Calculated properties

crystal, space group, system, method, remark, result, observed
NbTaC2, P-6, +2.25% strain applied along the [0001] axis, PBE, -, lattice constant a 5.254 Å; lattice constant c 6.157 Å; density 10.08 g/cm³; mean distance to the nearest neighbour 2.174 Å; shortest distance from Ta to its first shell of neighbours 2.151 Å; longest distance from Ta to its first shell of neighbours 2.213 Å, -
Hf3ZrSi4, Pmm2, fixed ZrTa3Si4 cell, PBE, doubtful, density of states within about 0.2 eV of the Fermi level 0.575 states/eV per atom, -
Bi2CoMnV2, R3m, -, PBE, -, lowest optical phonon at the zone centre (negative if imaginary) 83.07 cm⁻¹, -
Li4SiO4, P-1, -, PBEsol, -, formation energy -2.45 eV per atom, Li4SiO4 (P21/m): formation enthalpy = -556.9 kcal/mol (298 K)
ZnCuSTe, R3m, -, MACE-MPA-0 (machine-learned potential), -, shear modulus (Hill average) 14.86 GPa; Young's modulus (Hill average) 40.73 GPa; elastic constant C11 74.05 GPa; elastic constant C12 40.83 GPa; elastic constant C13 37.16 GPa; elastic constant C33 93.07 GPa, -
TiZr3S8, -, "sheet, fixed HfZr3S8 cell", HSE06, -, computed smallest direct gap 1.717 eV, -
MoReS2Se2, -, "sheet, +4.5% uniaxial strain in its plane, at right angles to a shortest lattice vector, other dimensions held", rSCAN, -, computed band gap 0.00 eV, -
CdZn2S3, P3m1, -3% uniaxial strain along [11-20], HSE06@PBE, -, computed band gap 2.26 eV, -
InGa4P5, I-4, -, PBEsol, -, formation energy -0.36 eV per atom, -
Al4Rh3, I4/mmm, -, PBE, -, formation energy -0.82 eV per atom, -
Mg2SnGeN4, Pc, -1% uniaxial strain along [001], PBEsol, -, longest distance from Mg to its first shell of neighbours 2.110 Å; mean transverse strain 0.287 %, -
Sn2Mg3O5, I4/mmm, -, PBEsol, -, density 4.670 g/cm³; mean distance to the nearest neighbour 2.102 Å; lattice constant a 3.040 Å; lattice constant c 30.04 Å; mean distance from the Sn site to its 6 nearest neighbours 2.471 Å, -